Calculations on a Hf atom (in Cl4Hf; bonded to 4 Cl, and to 2 S of the surface) of reacted HfCl4 (turned into Cl4H2HfS (with H2S from the slab, on S and Zn)) on zinc-blende ZnS(110) at one H₂S per top Zn, of which 1/3 have split into SH and H (coverage 0.82 × 10¹⁴ cm⁻²) with r2SCAN ΔSCF on r2SCAN+rVV10 geometries (remark: not checked against measurements; the surface is metastable, as it has a lower form; other products may be lower; less sure for a transition metal in a compound) yield an initial-state component of the Hf 4f7/2 binding energy shift with respect to Hf coordinated by 4 Cl atoms in gaseous HfCl₄ of -0.66 eV.